According to HISS, Ir2Rh3Pt2 (P-1) has a volume of 13.9 Å³ per atom. At the DFT (PBEsol) level, hexagonal Fe3As (P6_3/mmc, #194) shows a volume of 11.4 Å³ per atom.